Calculated properties

In experiments on CaO (NaCl structure, Fm-3m), the smallest direct gap is 6.88 eV (2 K, at X). According to DFT-HSE06, CaO (P6_3/mmc) has a calculated minimum direct band gap of 5.113 eV. According to SCAN0, YSc2InN4 (Pmm2) has a calculated minimum direct band gap of 2.845 eV.